nickel monosilicide [Pnma], Ni_Si-V_Si pair by RPBE + transition-state theory with r2SCAN vibrations (remark: the same calculation in r2SCAN missed its lab check on diffusion in compounds; its lowest form is Ni vacancy plus 2 × Ni on Si's site; a lower path may exist) -> base-10 logarithm of the a-axis defect diffusivity in cm²/s at 300 °C -14.6
amorphous Ga-Zn oxide (Ga:Zn = 1:1), O atom (neighbours Ga at 1.83 Å (which has 3 O), Ga at 1.84 Å (4 O), Zn at 2.00 Å (4 O); 3.09 Å from the defect) at an O vacancy (charge +1; the missing O was bonded to 2 Ga and 1 Zn; nearest metals Ga at 1.8 Å, Ga at 1.9 Å, Zn at 2.6 Å, Ga at 3.5 Å and Ga at 3.8 Å) by DFT-r2SCAN (remark: not checked against measurements; a learned potential made the glass; this form is never the stable one in HSE06) -> one-third of the trace of the ¹⁷O hyperfine tensor -27.2 MHz, principal value of A(¹⁷O) with the smallest magnitude -18.4 MHz, ¹⁷O HFC tensor principal value of intermediate magnitude -18.7 MHz, ¹⁷O hyperfine coupling A$_{zz}$ (largest-magnitude principal value) -44.6 MHz
ZnEt2 adsorbed on amorphous Al2O3 with 7.2 F per nm², coverage 0.45 per nm², reacted: split into ZnC2H5 (on O) and C2H5 (on Al), 1 Zn-C bond opened by rev-vdW-DF2//r2SCAN+rVV10 (remark: not checked against measurements; one small patch, and a learned potential made the glass; the surface is metastable, as it has a lower form; other products may be lower) -> reactive adsorption energy from the gas (negative if exothermic) -1.48 eV
NbF3 adsorbed on Si-terminated NbSi2(10-12) by detailed balance with unit sticking on r2SCAN+rVV10//rev-vdW-DF2 (remark: the same calculation in rev-vdW-DF2 missed its lab check on binding energies; the surface itself rearranges; some starts fell apart, so it may be short-lived) -> log10 of the thermal desorption rate constant k$_{des}$ in s⁻¹ at 200 °C -19.4, log10 of the thermal desorption rate constant k$_{des}$ in s⁻¹ at 300 °C -12.7, log10 of the thermal desorption rate constant k$_{des}$ in s⁻¹ at 400 °C -8.1